First-principles data

Sn2Cr(0001) (P6422), slab thickness = 9.9 Å by SevenNet-0 (machine-learned potential) => surface energy per unit area 0.28 J m⁻²
WNbO4(100) (Cmmm), slab thickness = 10.5 Å by LDA (remark: doubtful: it includes the strain energy of another functional's geometry) => surface energy per unit area 1.95 J m⁻²
zircon-type VBiO4(110), slab thickness = 7.7 Å by r2SCAN+rVV10 (remark: doubtful: it includes the strain energy of another functional's geometry) => surface energy per unit area 0.78 J m⁻²
α-WSi2(001), slab thickness = 11.8 Å by PET-OMat-S (machine-learned potential) => surface energy per unit area 2.27 J m⁻²
NiPt3Si4(010) (P21/m), slab thickness = 3.5 Å by MACE-MPA-0 (machine-learned potential) => surface energy per unit area 1.25 J m⁻²
Ti2CN(10-10) (P-3m1), slab thickness = 7.8 Å by AM05 (remark: doubtful: it includes the strain energy of another functional's geometry) => surface energy per unit area 2.71 J m⁻²
BaSi2(11-20) (P6/mmm), slab thickness = 6.1 Å by LDA => surface energy per unit area 0.69 J m⁻²
NiFe2Ru(110) (P4/mmm), slab thickness = 8.4 Å by r2SCAN (remark: doubtful: it includes the strain energy of another functional's geometry) => surface energy per unit area 2.24 J m⁻²